crystal & space group & method & Curie Weiss temperature [K] \\
\hline
monoclinic KSrFeCl$_5$ & C2/c, no. 15 & r²SCAN+U+rVV10 & -1.0 \\
Sr2MnSi2O7 & P-421m & r²SCAN+U & -7.0 \\